First-principles data

amorphous SiO2 with 4.1 OH/nm², reaction O-[C4H12NSi]* + Hf(OtBu)4 → O-Hf(OtBu)3* + [C4H12NSi]OtBu (Hf(OtBu)4 = tetrakis(tert-butoxo)hafnium) at a full inhibitor layer of bis(dimethylamino)dimethylsilane (bound by SiMe2(NMe2)2 + H* → SiC4H12N* + C2H7N; 2.1 per nm²), less one molecule per cell,, in-plane cell area 1.45 nm²
functional: optB88-vdW//r²SCAN+rVV10
remark: not checked against measurements; crowded by its periodic images; from a constrained structure, not a true saddle; one patch of a glass that a learned potential made; the reference layer relaxed to a lower form; the slab has a lower form
activation energy from the adsorbed state: 1.96 eV

amorphous form of InGaZnO4, In atom (bonded to 6 O; 3.88 Å from the defect) at interstitial H (charge +1; as a hydroxyl; nearest metals Ga at 2.5 Å, In at 2.7 Å, In at 2.8 Å, Ga at 3.1 Å and In at 3.1 Å)
functional: HSE06 on r²SCAN geometries
remark: such values missed their lab check, which had only other elements; a learned potential made the glass; the sign means little, as η is near 1
¹¹⁵In quadrupole coupling C_Q (eQV_zz/h): 124 MHz

CF4 adsorbed on Si(100)-(2×1) with one NH2 and one H per dimer, all NH2 on the same side of the row, molecularly adsorbed at 0.85 per nm²
functional: r²SCAN+rVV10
closest-contact distance between adsorbate F and surface H atoms not bonded to each other: 2.56 Å
largest change in C-F bond length on adsorption: -0.003 Å